DFT results

We ran RPA@r2SCAN on WTaSi2C4 (space group P3m1) and found that its formation energy per atom is 0.10 eV/atom.
When the sodium lanthanum indium chloride NaLaIn2Cl6 (space group R3) is calculated with r²SCAN, the a is 7.681 angstrom, the cell length c is 18.64 angstrom, the D_calc is 3.161 g/cm^3, the mean nearest-neighbor separation is 2.845 angstrom and the mean separation ⟨d⟩ between indium and its 6 closest neighbors is 3.223 angstrom.
In the lab, unstrained SiO2 (coesite, C2/c) shows a refractive index of 1.596 (at 589 nm, mean index). In the lab, unstrained SiO2 (α-quartz, P3121) shows an exciton binding energy of 0.6 eV (single crystal, approximate, absorption edge minus first exciton peak). When coesite (silicon(IV) oxide) (space group C2/c) (under biaxial strain of +0.5% in the (010) plane) is calculated with HSE06+BSE, the binding energy E_bind of the lowest momentum-direct exciton is 1.013 eV and the n(589 nm) with excitonic effects is 1.644.
We ran r²SCAN on diindium pentatelluride (space group I4/m) and found that its direction-averaged optical dielectric constant is 11.39 and its polarization-averaged long-wavelength refractive index is 3.376.
When Mg2PbZnSe4 (space group I-42m) is calculated with PET-MAD-S 1.6+D3(BJ) (machine-learned potential), the formation energy per atom is -1.00 eV/atom.
When the Mo-Rh-Ni compound MoRhNi (space group P6_3/mmc) (lattice parameters set to TaRhNi values) is calculated with LDA+SOC, the density of states N(E) averaged over approximately EF ± 0.2 eV is 1.829 states/eV per atom and the maximum atom-resolved spin moment is 0.038 μB.
When InAl2N3 (space group P-3m1) (+1.6% uniaxial strain along [11-20]) is calculated with LDA, the computed direct band gap is 2.927 eV.
We ran r2SCAN+SOC on the V-Sn compound V2Sn (space group I4/mmm) (under biaxial strain of -2% in the (100) plane) and found that its density of states N(E) averaged over approximately EF ± 0.2 eV is 0.601 states/eV per atom, its average electron speed at the Fermi level is 3.456 10⁵ m/s, its elastic strain energy is 9.440 meV atom⁻¹ and its mean in-plane stress σ∥ (positive = tensile) is -5.002 GPa.
We ran WC on In3PAsSb (space group Imm2) (remark: doubtful: it includes the strain energy of another functional's geometry) and found that its formation energy per atom is -0.13 eV/atom.
We ran DSH on CsLiAgCl2I (space group P21) and found that its computed bandgap energy is 6.17 eV.
We ran SOGGA on Mg3Zn5O8 (space group P3m1) and found that its atomic volume is 11.8 A^3/atom.
When the calcium cadmium oxide CaCdO2 (space group Pnma) is calculated with LDA, the atomic volume is 12.9 A^3/atom.
We ran optB88-vdW on the V-Cu compound VCu3 (space group Pm-3m) and found that its formation energy per atom is 0.25 eV/atom.
We ran PET-OMat-S (machine-learned potential) on the magnesium yttrium tin nitride MgY2SnN4 (space group I-42m) and found that its c44 is 46.98 GPa, its Poisson's ratio (Voigt–Reuss–Hill average) is 0.340, its isotropic aggregate VP is 5.697 km s⁻¹, its transverse sound velocity vt of the polycrystalline aggregate is 2.805 km s⁻¹ and its Debye temperature (elastic) is 368.4 K.
When GaZn2PN4 (space group I-4) is calculated with r2SCAN+D4, the lowest q = 0 optical phonon frequency ν_opt (minus sign if imaginary) is 175.6 cm^-1, the direction-averaged optical dielectric constant is 5.103, the polarization-averaged long-wavelength refractive index is 2.259 and the birefringence Δn (ne − no) is -0.013.
We ran PBEsol on Ti3Ni2Ga (space group P4/mmm) (remark: without LO-TO splitting) and found that its maximum zone-center phonon frequency (no LO-TO splitting) is 273 cm^-1.